Simulation summary

reaction Mo(N(CH3)2)4(g) + 12 HCOOH(g) → Mo(s) + 7 CO2(g) + 10 CO(g) + 12 H2(g) + 3 CH4(g) + 4 NH3(g) by optB88-vdW//rev-vdW-DF2 (remark: this method missed its lab check, putting depositions too far uphill) -> ΔE_elec of reaction 7.72 eV, reaction free energy ΔG(T = 200 °C, pi = 1 bar for each gas) -9.91 eV, reaction free energy ΔG(T = 300 °C, pi = 1 bar for each gas) -12.92 eV, reaction free energy ΔG(T = 400 °C, pi = 1 bar for each gas) -15.95 eV
reaction Co(iPr-amd)2(g) + 9/10 (CH3)3CNH2(g) → Co(s) + 9/10 CH3C(CH2)NH2(g) + 39/10 CH3CH2CH3(g) + 6/5 CHCNH2(g) + 14/5 HCN(g), iPr-amd: N,N'-diisopropylacetamidinate by RPBE//rev-vdW-DF2 (remark: this method missed its lab check, putting depositions too far uphill) -> ΔE_elec of reaction 3.36 eV, reaction free energy ΔG(T = 200 °C, pi = 1 bar for each gas) -2.88 eV, reaction free energy ΔG(T = 300 °C, pi = 1 bar for each gas) -4.06 eV, reaction free energy ΔG(T = 400 °C, pi = 1 bar for each gas) -5.23 eV
reaction Ru(acac)2(CO)2(g) → Ru(s) + 6 CH2CO(g) + H2(g), acac: acetylacetonate by r²SCAN+rVV10//rev-vdW-DF2 (remark: this method missed its lab check, putting depositions too far uphill) -> ΔE_elec of reaction 9.54 eV, reaction free energy ΔG(T = 200 °C, pi = 1 bar for each gas) 3.98 eV, reaction free energy ΔG(T = 300 °C, pi = 1 bar for each gas) 2.99 eV, reaction free energy ΔG(T = 400 °C, pi = 1 bar for each gas) 2.01 eV